First-principles data

At the r2SCAN meta-GGA level, LiMg3Rh2 intermetallic [P-3m1, #164] shows a magnetization M of 0.00 μ_B/atom.

According to PBE0, Mg8Sc15InO32 [R-3m] has a magnetization M of 0.00 μ_B/atom.

According to r2SCAN meta-GGA, YPd5Ga2 [I4/mmm] has a ΔEf of -0.79 eV per atom.

At the the study of adsorption in HSE06 (starting from r²SCAN+rVV10's structures) level, the (20-1) surface of Tl2Sn2S3 [C2/c] (remark: at this coverage) shows a HSE06-calculated hydrogen adsorption energy ΔE_H of 1.02 eV.

At the r2SCAN meta-GGA level, LuOI [P4/nmm] shows an ε_elec from r2SCAN of 4.61.

At the r2SCAN meta-GGA level, the (110) facet of scandium cobalt gallium boride (Sc2Co5GaB2) [P4/mbm, #127] shows a vacuum work function of 4.08 eV.

According to r2SCAN meta-GGA, the (201) facet of Ni5Cu7 intermetallic [Cmmm, #65] has a vacuum work function of 4.91 eV.

According to r2SCAN meta-GGA, magnesium iridium germanide (MgIrGe) [Pnma, #62] has a volume of 16.3 Å^3/atom.

At the r2SCAN meta-GGA level, the (121) surface of Sr2SiS4 [Pnma] shows a surface energy γ of 0.53 J/m².

According to r²SCANh, Ca7Ag16CuSe16 [Cm] has a crystal density of 5.99 g/cm^3 and an energy above the lowest-energy combination of other phases of 31 meV atom⁻¹.

At the r²SCAN+rVV10 level, copper gallium selenide (CuGa5Se8) [C2, #5] shows a crystal density of 5.31 g/cm^3, an energy above the lowest-energy combination of other phases of 0 meV atom⁻¹ and a cohesive energy of 3.58 eV per atom.

At the r2SCAN meta-GGA level, cerium rhodium germanide (Ce3Rh2Ge7) [C2/m, #12] shows a volume of 20.2 Å^3/atom.